DFT results

Q: What does r2SCAN meta-GGA give for a periodically ordered alloy containing 1 W_Ti per 8 Ti lattice sites in TiN [Fm-3m, No. 225] (neutral Ti7WN8 cell of symmetry Fm-3m, in tension along [100], other stresses relaxed) (remark: not checked against measurements; earlier instabilities weren't tested; the pure host has one before its peak; too small to tell from the k-mesh's error)?
A: The ideal tensile strength change (σ<sub>alloy</sub> − σ<sub>host</sub>)/σ<sub>host</sub> is -0.2 %.